r2SCAN+rVV10 run on 6-layer stack of BN in Ab Ca Ab Bc Ca Ab stacking, stacking notation starts at the bottom, capitals mark anions finished: spacing between the facing atomic planes of layers 1 and 2 (from the bottom) = 3.274 Å, spacing between the facing atomic planes of layers 2 and 3 (from the bottom) = 3.261 Å, spacing between the facing atomic planes of layers 3 and 4 (from the bottom) = 3.261 Å, spacing between the facing atomic planes of layers 4 and 5 (from the bottom) = 3.263 Å, spacing between the facing atomic planes of layers 5 and 6 (from the bottom) = 3.277 Å
DFT-LDA run on 5-layer stack of InSe in AbbA BccB AbbA BccB CaaC stacking, stacking notation starts at the bottom, capitals mark anions (remark: not checked against measurements) finished: spacing between the facing atomic planes of layers 1 and 2 (from the bottom) = 2.869 Å, spacing between the facing atomic planes of layers 2 and 3 (from the bottom) = 2.872 Å, spacing between the facing atomic planes of layers 3 and 4 (from the bottom) = 2.872 Å, spacing between the facing atomic planes of layers 4 and 5 (from the bottom) = 2.869 Å